First-principles data

| crystal | system | functional | remark | result |
|---|---|---|---|---|
| a-InGaZnO4 (low density, 4.75 g/cc) | O atom (bonded to 2 In and 1 Ga; 3.94 Å from the defect) at an O vacancy (charge 0; the missing O was bonded to 3 In; nearest metals In at 1.9 Å, In at 2.0 Å, In at 3.0 Å, Zn at 3.3 Å and In at 3.6 Å) | HSE06 on r2SCAN geometries | such values missed their lab check; a learned potential made the glass | C_Q(¹⁷O) 4.59 MHz |
| free-standing HfO2 slab (parent phase: polar orthorhombic Pca21, orientation: (001), cation layers: 2) | polar axis c, with 1 × (OH⁻ added on the positive face and H⁺ added on the negative face) per 26 Å² cell | LDA on r2SCAN+rVV10 geometries | not checked against measurements; rough, as the bare film leaves this phase | H2O uptake energy of the bare film, normalised to the number of charge pairs placed on its faces (negative if favourable) -1.313 eV |
| α-cristobalite SiO2(101) surface with a single-silanol density of 4.9 nm⁻² | reaction O-WF5* + Si2H6 → O-WHF4* + SiH2(SiH3)F (ligand swap with a co-reactant; following O-H* + WF6 → O-WF5* + HF; the grafted W is bonded to one O of the surface), 1.63 nm² cell | rev-vdW-DF2//r2SCAN+rVV10 | not checked against measurements | energy barrier measured from the adsorbed state 1.03 eV; ETS − E(separated reactants) 0.71 eV; reverse barrier height with respect to the products in their adsorbed state 0.52 eV; maximum uphill energy along the full pathway through desorption, from any state to any later one 1.03 eV |
| the reaction SiH2N(CH3)2* → SiHN(CH3)2* + H* on Mo(111) | - | RPBE//rev-vdW-DF2 | not checked against measurements | energy change of the surface reaction, each species adsorbed on its own -0.21 eV |
| Hacac/Ru(0001) adsorption system | Hacac: acetylacetone (enol) | rev-vdW-DF2 | - | shortest C-Ru distance (adsorbate C, surface Ru) 2.19 Å; shortest O-Ru distance (adsorbate O, surface Ru) 2.05 Å; longest C-C bond length in the adsorbate 1.52 Å; maximum C-O bond length within the adsorbate 1.43 Å |
| otherwise H-covered Ge(110) | band of the antisymmetric deformation of SiH3 bonded to Si (2 modes per cell) at the reacting site after the step Si2H6(g) → Si2H5* + H* (at two bonded surface atoms (bare Ge and bare Ge)), 1.4 nm² cell | r2SCAN+rVV10 | the product may have lower forms | ω_harm (intensity-weighted mean) 938 cm⁻¹; harmonic frequency ω of the deuterated analog (D for H) 673 cm⁻¹ |
| freestanding anatase (I41/amd) TiO2 (101) slab with 3 cation layers | bare | one-shot HSE06 on r2SCAN+rVV10 orbitals and geometries | not checked against measurements; the k-mesh can miss a band edge | E_vac − E_VBM averaged over both surfaces 8.50 eV |
| wurtzite Al0.75Sc0.25N with Gd on 8.33% of the cation sites | stress-free, one quasi-random Al32Sc12Gd4N48 cell | r2SCAN meta-GGA | - | static k value perpendicular to the c-axis at fixed strain 9.87; static relative permittivity εr along c at constant strain 13.37 |